Computed values

DFT-HSE06 predicts that the (100) surface of Ag4Zn2Ga5 (space group C2/m) (9.5 Å film) (remark: doubtful: it includes the strain energy of another functional's geometry) has a surface energy of 0.55 J/m2.

DFT-HSE06 gives the (11-20) surface of PbGeTeO6 (space group P312) (7.7 Å film) an ionization energy of 8.04 eV.

SevenNet-0 (machine-learned potential) predicts that Na incorporated on the Si sublattice in Nb₃Si₂ (space group P4/mbm) (1 in 12) has a substitution energy of 4.36 eV.

DFT-PBEsol predicts that a neutral Ge-on-B antisite in Cr₅B₂Ge (space group I4/mcm) (32-atom cell) has a density of states within about 0.4 eV of the Fermi level of 0.990 states/eV per atom.